Calculated properties

According to PBE, Cs<sub>2</sub>Te<sub>3</sub> [Fmmm] has a calculated direct gap E<sub>g</sub>^dir of 0.71 eV. According to HSE06, KLu2SbTe2 [P-3m1] has a calculated direct gap E<sub>g</sub>^dir of 2.12 eV. According to r2SCAN, SiBO<sub>3</sub>F [R3] has a calculated direct gap E<sub>g</sub>^dir of 7.53 eV. At the HSE06 level, Rb<sub>3</sub>Pt<sub>2</sub>Sc<sub>3</sub>S<sub>10</sub> [C2/m] shows a calculated direct gap E<sub>g</sub>^dir of 2.31 eV. According to r²SCANh, Ba2H3Cl [P-3m1] has a calculated direct gap E<sub>g</sub>^dir of 3.59 eV, a density of 4.21 g/cm^3 and a signed distance to the hull of all other phases (positive above) of 4 meV per atom. According to r2SCAN, KCaH<sub>3</sub> [Pm-3m] has a calculated direct gap E<sub>g</sub>^dir of 3.83 eV. According to HSE06, trigonal Ca2ThI6 [P-3m1, trigonal] has a calculated direct gap E<sub>g</sub>^dir of 0.83 eV. At the HSE06 level, CsInO<sub>2</sub> [I-42d] shows a calculated direct gap E<sub>g</sub>^dir of 3.41 eV.